1. cubic La2O3 (Ia-3, #206), B_O: hybrid DFT (HSE06) B–O nearest-neighbour bond length for charge +5 1.38 Å, magnitude of the B displacement from its lattice site for defect charge +5 3.02 Å, B–O nearest-neighbour bond length for charge +4 1.38 Å, magnitude of the B displacement from its lattice site for defect charge +4 3.14 Å, B–O nearest-neighbour bond length for charge +2 1.39 Å, magnitude of the B displacement from its lattice site for defect charge +2 2.51 Å
2. rhombohedral AlLaO3 (R-3c, #167), B_O: hybrid DFT (HSE06) B–O nearest-neighbour bond length for charge +5 1.36 Å, magnitude of the B displacement from its lattice site for defect charge +5 2.63 Å, B–O nearest-neighbour bond length for charge +3 1.39 Å, magnitude of the B displacement from its lattice site for defect charge +3 0.88 Å, B–O nearest-neighbour bond length for charge +2 1.48 Å, magnitude of the B displacement from its lattice site for defect charge +2 0.85 Å